First-principles data

compound & space group & case & functional & remark & result & observed \\
\hline
ordered In$_{0.5}$Al$_{0.5}$S$_{0.75}$Se$_{0.25}$ & Pm, monoclinic & (010) in-plane biaxial strain of +0.75% & DFT-PBEsol & - & hole mass (harmonic mean over directions) 0.532 m_e; energy relative to the unstrained cell 0.733 meV/atom; mean in-plane stress, positive in tension 0.736 GPa & - \\
GeTiO4 & P63mc & - & r²SCAN+D3(BJ) & doubtful & hole mass (harmonic mean over directions) 2.595 m_e & - \\
Ge3Sn3N8 & P-6 & - & rSCAN & doubtful & hole mass (harmonic mean over directions) 1.891 m_e & - \\
CdS & P6$_3$mc, hexagonal & - & DFT-PBEsol & - & hole mass (harmonic mean over directions) 0.289 m_e & CdS (phase not stated): hole mass = 0.8 m_e (weighted average) \\
Y$_2$GeSiO$_7$ & Cm, monoclinic & - & vdW-DF-cx & doubtful & hole mass (harmonic mean over directions) 3.073 m_e & - \\
Mg5ZnS6 & C2/m & +1% uniaxial strain along [100] & DFT-PBEsol & - & hole mass (harmonic mean over directions) 0.712 m_e; energy relative to the unstrained cell 0.664 meV/atom; uniaxial stress, positive in tension 1.310 GPa & - \\
Li$_5$F$_3$Cl$_2$ & R$\bar{3}$m, rhombohedral & external pressure of 6 GPa & rev-vdW-DF2 & - & hole mass (harmonic mean over directions) 0.800 m_e & - \\
ordered In$_{0.5}$GaAl$_{0.5}$O$_3$ & Cm, monoclinic & under uniaxial strain of +2% in the [001] direction, other dimensions fixed & DFT-PBE & - & hole mass (harmonic mean over directions) 3.123 m_e; energy relative to the unstrained cell 3.786 meV/atom; uniaxial stress, positive in tension 5.615 GPa & - \\
PbBr$_2$ & - & 2D form & DFT-PBE & - & hole mass (harmonic mean over directions) 2.271 m_e; mean in-plane Young's modulus of the sheet 14.35 N/m & - \\
GeSb2S2Te2 & - & sheet, +0.8% biaxial strain in its plane & DFT (r2SCAN) & - & hole mass (harmonic mean over directions) 1.633 m_e & - \\
ordered ZnS$_{0.2}$Se$_{0.6}$Te$_{0.2}$ & Imm2, orthorhombic & - & DFT (LDA) & doubtful & hole mass (harmonic mean over directions) 0.204 m_e & - \\
Pb$_3$HgS$_2$Se$_2$ & Cm, monoclinic & - & GLLB-SC & - & hole mass (harmonic mean over directions) 0.502 m_e & - \\
SrAg$_2$O$_2$ & I4$_1$/amd, tetragonal & - & DFT (r2SCAN) & - & hole mass (harmonic mean over directions) 0.581 m_e & - \\
monoclinic ZrO$_2$ & - & (001) in-plane biaxial strain of +2.25% & DFT (LDA) & doubtful & hole mass (harmonic mean over directions) 2.395 m_e & - \\
ordered Sn$_{0.75}$Si$_{0.25}$O$_2$ & Immm, orthorhombic & (001) in-plane biaxial strain of +1.5% & rSCAN & - & hole mass (harmonic mean over directions) 1.466 m_e & - \\
α-NaH$_2$N & Fddd, orthorhombic & uniaxial [001] strain of +1.5% & DFT-PBE & doubtful & hole mass (harmonic mean over directions) 2.294 m_e & - \\